First-principles data

Pd2Pt7AuAg (space group Cm) / PET-OMat-S (machine-learned potential) / S-wave velocity of the polycrystalline material: 1.575 km/s / Debye temperature from elastic constants: 211.1 K
BaLaAgS3 (space group P21/m) / PBEsol / S-wave velocity of the polycrystalline material: 2.398 km/s / Debye temperature from elastic constants: 274.9 K
orthorhombic Zn2AuAg3Pd4 (space group Amm2, No. 38) / PET-OMAD-S (machine-learned potential) / S-wave velocity of the polycrystalline material: 2.030 km/s / Debye temperature from elastic constants: 275.3 K
tetragonal PdNiRh8Ti6 (space group I4/mmm, No. 139) / PET-OMat-S (machine-learned potential) / S-wave velocity of the polycrystalline material: 2.425 km/s / Debye temperature from elastic constants: 332.6 K
orthorhombic AuCu5La2 (space group Amm2, No. 38) / PET-OMat-S (machine-learned potential) / S-wave velocity of the polycrystalline material: 1.625 km/s / Debye temperature from elastic constants: 201.9 K
triclinic MoNb2TaAs4 (space group P1, No. 1) / r2SCAN / S-wave velocity of the polycrystalline material: 3.331 km/s / Debye temperature from elastic constants: 427.6 K
tetragonal NiMnSrGe2 (space group I-4m2, No. 119) / r2SCAN / S-wave velocity of the polycrystalline material: 2.712 km/s / Debye temperature from elastic constants: 337.0 K
monoclinic Mn6WMo2Si3 (space group C2/m, No. 12) / r2SCAN / S-wave velocity of the polycrystalline material: 4.030 km/s / Debye temperature from elastic constants: 585.4 K
AgAu8Cu6 (space group R-3) / PET-MAD-S 1.6 (machine-learned potential) / S-wave velocity of the polycrystalline material: 1.304 km/s / Debye temperature from elastic constants: 172.9 K
Mg2Al3GaGe2N8 (space group Cm) / PET-OMAD-S (machine-learned potential) / S-wave velocity of the polycrystalline material: 4.647 km/s / Debye temperature from elastic constants: 685.3 K
Hg6TeSSe4 (space group Cm) / Stillinger-Weber (force field) / S-wave velocity of the polycrystalline material: 1.512 km/s / Debye temperature from elastic constants: 165.6 K
Cs2K2CdAsP (space group R3m) / r2SCAN / S-wave velocity of the polycrystalline material: 1.382 km/s / Debye temperature from elastic constants: 132.1 K